Task: estimate the RPBE//rev-vdW-DF2 result for the surface reaction CH3CH(CH3)N* → CH3C(CH3)N* + H* over η2-CuAl(001) (Al/Cu termination, b < c < a setting).
Answer: activation energy from the adsorbed reactant 0.11 eV

Task: estimate the r²SCAN result for W diffusion along the Σ19 (116)[1-10] symmetric tilt grain boundary in bcc Mo (remark: this method missed its lab check).
Answer: diffusion barrier of the W_MoV_Mo pair along [33-1] 2.28 eV, tungsten interstitial or interstitialcy migration barrier in the [1-10] direction 1.12 eV and tungsten interstitial or interstitialcy migration barrier in the [33-1] direction 3.00 eV

Q: What does PBEsol ΔSCF on r2SCAN+rVV10 geometries give for an O atom (bonded to H and C) of intact adsorbed EtCOOH on clean (0001) surface of cobalt (surface concentration Γ = 1.19 nm⁻²) (remark: not checked against measurements)?
A: The core-level O 1s binding-energy shift (relative to O bonded to H and C in gaseous EtCOOH, after adding the adsorbate-free surface's work function) is -1.37 eV.

Q: What does PBE0-D3(BJ) on r2SCAN+rVV10 geometries give for one He atom in amorphous La2O3 (at one cell's lowest site, centred 2.63 Å from the nearest atom of the undisturbed glass, closest contact He to O 2.67 Å) (remark: not checked against measurements; a learned potential made the glass; a structure isn't fully relaxed)?
A: The ΔE_sol (free gas → dissolved state, negative if exothermic) is 0.07 eV.

Task: estimate the r2SCAN with semicore states result for an O atom (bonded to 1 In, 2 Ga and 1 Zn at 1.91 to 2.44 Å) in amorphous multicomponent oxide with In, Ga and Zn cations in a mole ratio of 1:2:1 (quenched structure 6, no defects) (remark: such values missed their lab check; a learned potential made the glass).
Answer: C_Q (e²qQ/h) of ¹⁷O -3.70 MHz

Q: What does LAK on r2SCAN geometries give for an O atom (bonded to 3 Ga; 2.91 Å from the defect) at an O vacancy holding one H (charge +1; as H on metal; the missing O was bonded to 1 In and 2 Ga; nearest metals Ga at 1.6 Å, Ga at 2.0 Å, In at 2.5 Å, Ga at 3.3 Å and Ga at 3.6 Å) in amorphous ternary oxide containing indium and gallium in a mole ratio of 1 to 5 (remark: such values missed their lab check; a learned potential made the glass; the sign means little, as η is near 1)?
A: The C_Q (e²qQ/h) of ¹⁷O is -4.29 MHz.

Task: estimate the r2SCAN+rVV10 with HSE06 band edges result for a substitutional tin impurity at the molybdenum site (Sn(Mo)) in 2H-MoTe2 (at the chemical-potential limit giving the lowest formation energy, Δμ(Sn) = -0.58 eV, Δμ(Mo) = -0.92 eV (elemental references)) (remark: not checked against measurements).
Answer: formation energy E_f of the defect with charge +2 for a Fermi level at the top of the valence band 2.65 eV, formation energy E_f of the defect with charge +1 for a Fermi level at the top of the valence band 2.37 eV, formation energy E_f of the defect with charge 0 for a Fermi level at the top of the valence band 2.67 eV, formation energy E_f of the defect with charge -1 for a Fermi level at the top of the valence band 3.25 eV, formation energy E_f of the defect with charge -2 for a Fermi level at the top of the valence band 4.22 eV and defect formation energy at mid-gap 2.66 eV

Task: estimate the r²SCAN result for CoSn (P6/mmm) (CoSn prototype, fully relaxed shear in the (0001)[-12-10] slip system) (remark: run without spin, though a magnetic state lies lower at the highest stress).
Answer: strain energy at 1.4% shear strain 0.8 meV/atom, strain energy at 3.5% shear strain 5.1 meV/atom, strain energy at 7% shear strain 20.0 meV/atom, strain energy at 10.5% shear strain 44.2 meV/atom, strain energy at 14% shear strain 76.3 meV/atom and strain energy at 17.5% shear strain 114.6 meV/atom

Task: estimate the ωB97M-V/SMD//B3LYP-D4 result for the first intermediate in the aqueous cleavage of the Ge-Ge bond of Ge(GeH3)(OH)2-GeH3 (a cluster model of germanium) by OH⁻ (1 further explicit water, etchant at 1 mol/L, associative path; at this point: adduct).
Answer: Ge-Ge Wiberg bond order (bond to the leaving group) 0.90, IAO-derived charge of the germanium center 0.97 e and IAO charge q(Ge) of the leaving atom 0.19 e

Q: What does rev-vdW-DF2 give for SiH4* on Si-terminated Mo3Si(110) precovered by N(CH3)2* at 3.7 nm⁻² (supercell area of 1.35 nm²) (remark: the search may have missed a lower arrangement of the layer)?
A: The total net Bader charge summed over the adsorbate atoms is -0.39 e, the change in work function due to adsorption is 0.28 eV and the harmonic ν_max of the adsorbate is 2048 cm^-1.

Task: estimate the r2SCAN+rVV10 result for a single Co adatom on Ag(111) under 1.5% of biaxial compression.
Answer: d_min(adatom–Ag) at the lowest-energy adsorption site 2.56 Å, zad − z_top(clean) at the lowest-energy site 1.91 Å, QTAIM (Bader) charge at the minimum-energy site 0.22 e, size of the adatom's Hirshfeld spin moment at its lowest-energy binding site 2.14 μ_B and hcp-site energy referenced to the fcc site 0.003 eV

Q: What does RPBE ΔSCF on r2SCAN+rVV10 geometries give for a Cl atom (bonded to Ta, and to Cu of the surface; one of 4 alike) of intact adsorbed TaCl5 on bare Cu(111) (coverage 1.14 per nm²) (remark: not checked against measurements)?
A: The ΔEB(Cl 2p3/2) + Φ(adsorbate-free surface), relative to the average over 5 Cl bonded to Ta in gaseous TaCl5 is -2.49 eV.

Task: estimate the binary-encounter-Bethe (BEB) theory on G0W0 levels//ωB97X-D3(BJ) result for gaseous SbCl5 (name: antimony pentachloride) (remark: this method missed its lab check).
Answer: maximum total electron ionization cross section σ_max 20.4 Å²

Q: What does RPBE give for diffusion of the pair of substitutional B and a vacancy on Si sites along the Σ5 (310)[001] symmetric tilt grain boundary in fluorite CoSi2 (remark: not checked against measurements)?
A: The segregation energy referenced to the identical defect in bulk CoSi2 (negative values favor segregation) is -2.09 eV.

Task: estimate the DD-r2SCAN result for Sr on Hf's site next to Ti on Hf's site in HfO2 (Pca21) (in its lowest form at each charge) (remark: the pair may not be bound; the supercell may bias an open shell's anisotropy; not checked against measurements).
Answer: P_min (q = -3, EF at VBM), lowest principal value of the elastic dipole tensor Pij (P > 0 for expansion) 15.8 eV, P2 (principal elastic dipole components ordered P1 ≤ P2 ≤ P3, positive = expansive), q = -3, EF = E_VBM 21.5 eV and largest principal elastic dipole component, q = -3, Fermi level referenced to and set at the VBM (positive sign for lattice dilation) 30.8 eV

Q: What does CCSD(T)//ωB97X-D3(BJ) give for the gas-phase dissociation GeCl3(SMe) → GeCl3 + SMe (remark: not checked against measurements)?
A: The bond strength (BDE, 0 K) is 3.13 eV.

Q: What does r2SCAN+rVV10//rev-vdW-DF2 give for the reaction MoH2Cp2(g) + 2 SiH4(g) → MoSi2(s) + 10/3 CH3CCH(g) + 10/3 H2(g) (remark: this method missed its lab check, putting depositions too far uphill)?
A: The E_elec(products) − E_elec(reactants) is 2.68 eV, the ΔrG at 200 °C, pi = 1 bar for every gas is -0.12 eV, the ΔrG at 300 °C, pi = 1 bar for every gas is -0.69 eV and the ΔrG at 400 °C, pi = 1 bar for every gas is -1.27 eV.

Q: What does ωB97X-D3(BJ) give for the gas-phase addition of BCl3 to VOCl3 to form V(BCl2O)Cl4?
A: The B···Cl distance for the cleaved bond in the product is 3.44 Å, the Mayer bond order of the broken B-Cl bond in the product is 0.00, the length of the newly formed V–Cl bond in the product is 2.16 Å, the MBO of the newly formed V–Cl bond in the product is 1.14, the length of the newly formed B–O bond in the product is 1.35 Å and the MBO of the newly formed B–O bond in the product is 1.23.

Q: What does r²SCAN give for an O atom (bonded to 1 In, 1 Ga and 1 Zn; 3.21 Å from the defect) at interstitial H (charge +1; as a hydroxyl; nearest metals Ga at 2.3 Å, Zn at 2.3 Å, Zn at 2.7 Å, Ga at 2.8 Å and In at 3.0 Å) in low-density a-InGaZnO4 (ρ = 5.53 g/cm³) (remark: not checked against measurements; a learned potential made the glass; without the cell's charged background, about 0.2 eV higher per unit of positive charge; with the core hole its sign may differ)?
A: The O 1s BE shift (initial state only) vs. mean O BE of the defect-free film is -0.03 eV and the initial-state O 1s core-level binding energy shift relative to the same atom in the defect-free structure is 0.24 eV.

Q: What does r2SCAN+rVV10 give for the band of the Si-N stretch of NH2 bonded to Si (3 modes per cell) at the reacting site before the step N-H* + Mo(NtBu)2(NMe2)2 → N-Mo(NtBu)2(NMe2)* + HNMe2 on (0001) face of beta-Si3N4 carrying 6.0 NH2 sites and 6.0 NH sites per nm² (1.5 nm² surface cell) (remark: such values missed their lab check in r2SCAN+rVV10)?
A: The intensity-weighted band center in the harmonic approximation is 835 cm^-1 and the vibrational wavenumber in the harmonic approximation with hydrogen exchanged for deuterium is 794 cm^-1.

Task: estimate the HISS result for N on C's site next to O on C's site in 4H-SiC (P63mc) (on the hexagonal site of C and the quasi-cubic site of C, net spin 1 μB at charge 0 and 0 μB at charge -1, in a metastable form at charge 0) (remark: one charge is never the lowest (negative U); it has rearranged away from the named sites; from an extrapolated curve; such values missed their lab check).
Answer: E_rel (q = -1, from the q = 0 geometry) 1.18 eV

Task: estimate the transition-state theory with Eckart tunneling on r2SCAN-D4//ωB97X-D3(BJ) result for the vapor-phase oxidative addition reaction between Rh(acac)(CO) and HF yielding RhH(acac)F(CO) (acac: acetylacetonate) (remark: the same calculation in ωB97M-V missed its lab check on rates; may be far slower at low pressure).
Answer: log₁₀ of the rate coefficient in cm³ molecule⁻¹ s⁻¹ at 100 °C in the high-pressure limit -11.0, log₁₀ of the rate coefficient in cm³ molecule⁻¹ s⁻¹ at 200 °C in the high-pressure limit -11.4, log₁₀ of the rate coefficient in cm³ molecule⁻¹ s⁻¹ at 300 °C in the high-pressure limit -11.7 and log₁₀ of the rate coefficient in cm³ molecule⁻¹ s⁻¹ at 400 °C in the high-pressure limit -11.8

Q: What does r2SCAN+rVV10 give for ClF3 on clean Al(111) (coverage 0.91 per nm², reacted: split into Cl (on Al) and 3 × F (on Al), 3 Cl-F bonds opened) (remark: this method missed its lab check)?
A: The reactive adsorption energy E_ads vs. gas-phase adsorbate (more negative = stronger binding) is -12.90 eV.

Q: What does r²SCAN give for an ordered alloy with B substituting for 1 of 4 Al atoms in AlN (P6_3mc) (wurtzite-type Al3BN4, charge-neutral Cm cell, B ordered in full (0001) layers, (10-10)[-12-10] shear with the remaining stresses relaxed to zero) (remark: the cell distorts with no load, and only one orientation of that was followed; B has broken a bond, so the cell is no longer wurtzite)?
A: The volumetric strain at a shear strain of 1.4% is 0.0 %, the volumetric strain at a shear strain of 3.5% is 0.0 %, the volumetric strain at a shear strain of 7% is -0.1 %, the volumetric strain at a shear strain of 10.5% is -0.3 %, the volumetric strain at a shear strain of 14% is -0.5 % and the volumetric strain at a shear strain of 17.5% is -1.0 %.

Task: estimate the ωB97M-V//ωB97X-D3(BJ) result for the gas-phase reaction SnCl2 + CH3C(O)OH → Sn(CH3C(O)O)Cl + HCl.
Answer: ΔrH(298 K) -8.3 kJ mol⁻¹, Gibbs free energy change for the reaction at 100 °C and 1 bar 2.5 kJ mol⁻¹, Gibbs free energy change for the reaction at 200 °C and 1 bar 5.4 kJ mol⁻¹, Gibbs free energy change for the reaction at 300 °C and 1 bar 8.2 kJ mol⁻¹ and Gibbs free energy change for the reaction at 400 °C and 1 bar 11.0 kJ mol⁻¹

Q: What does ωB97M-V/C-PCM//B3LYP-D4 give for the aqueous cleavage of the Sn-O bond of Sn(OH)3-OIn(OH)2(H2O) (a cluster model of an oxide of In, Ga, Zn or Sn, such as IGZO or ITO) by oxalic acid (3 added explicit waters, c(etchant) = 1 mol/L, via initial addition of the new group to the metal) (remark: this method missed its lab check; the change with temperature is unreliable; the metal has fewer neighbors than in many solids, so may react far more easily than its film; the metal may hold too few waters; ωB97M-V's barriers on metals are below measured ones; forms with a further bridge, which can be much lower, were left out)?
A: The base-10 logarithm of the per-bond Eyring rate in s⁻¹ at 80 °C and an etchant concentration of 1 mol L⁻¹ is 4.1.

Task: estimate the HSE06 on r2SCAN+rVV10 geometries result for Al0.75Sc0.25N in the flat-layer P6_3/mmc-type hexagonal structure (planarity imposed), with Zn on 8.33% and Zr on 8.33% of cation sites (fully relaxed, single Al28Sc12Zr4Zn4N48 SQS) (remark: not checked against measurements).
Answer: relative energy with respect to the wurtzite phase 75.9 meV per formula unit

Task: estimate the DD-PBE0 on HSE06 geometries result for La on Zr's site next to W on Hf's site in HfZrO4 (Pc) (polar orthorhombic phase, Hf and Zr in alternate (001) planes, charge 0, spin 1/2, about C1 symmetry, nucleus: O with 1 W at 1.98 Å, 2 Zr at 2.15 to 2.27 Å and 1 Hf at 2.38 Å, 1.98 Å from the atom with the most spin).
Answer: isotropic ¹⁷O hyperfine constant A_iso 1.36 MHz, ¹⁷O anisotropic hfi parameter (A∥ − a)/2 -4.60 MHz, quadrupolar coupling constant χ of oxygen-17 -2.52 MHz and site spin magnetisation (Voronoi-cell integration) 0.028 electrons

Q: What does HSE06 ΔSCF on r2SCAN+rVV10 geometries give for a C atom (in C5H7O2; bonded to O and 2 C; one of 2 alike) of reacted acetylacetone (enol) (split into C5H7O2 (on Zn) and H (on O)) on wurtzite ZnO(10-10) bearing 11.9 F per nm² after fluorination (surface concentration Γ = 0.75 nm⁻²) (remark: its lab check passed, but had no case like this; the surface is metastable, as it has a lower form; other products may be lower)?
A: The BE(C 1s) relative to E_vac of the surface prior to adsorption (single-line experimental calibration) is 293.44 eV.

Q: What does RPBE//r2SCAN+rVV10 give for the etch step (*Ge)SiH2F + HF(g) → *GeH + SiH2F2(g) (HF breaking the last Si-Ge back bond) on Ge(111):H (1 H per top Ge) (cell area 1.25 nm²) (remark: not checked against measurements)?
A: The binding energy of the reactant to the surface (negative if bound) is -0.05 eV, the E_rxn (non-interacting products minus non-interacting reactants) is -1.22 eV, the energy change on forming the adsorbed products from the separated reactants is -1.14 eV and the E_des of the gaseous product is -0.07 eV.

Q: What does TASK on r2SCAN+rVV10 geometries give for a short-circuited Ru(0001)/HfO2(111)/Ru(0001) capacitor with a polar Pca2_1 film (6 cation planes thick, hcp Ru strained to fit the film, abrupt single-domain model, polarization counted from cubic fluorite, with 1/2 O removed and 1/2 N added for each outermost cation at its top interface) (remark: not checked against measurements)?
A: The polarisation-induced change in mean electron barrier Δφn (both interfaces, up state minus down state) is -0.22 eV.

Task: estimate the HSE06 result for a Ge vacancy near the SiO2/relaxed Si0.25Ge0.75(001) interface (3.3 Å into Si0.25Ge0.75 from interface no. 2, site having 3 Ge and 1 Si atoms as bonding partners) (remark: one site in one model; shallow levels aren't counted; the defect moves or rebonds away from this site; a nearby site is lower; a lower state of another sort isn't counted; its rebonding leaves an atom further out short of a bond).
Answer: stable defect charge at EF − EV = 0, with EV that of Si0.25Ge0.75 0.00 e and most stable defect charge when the Fermi energy is at the bottom of the Si0.25Ge0.75 conduction band -4 e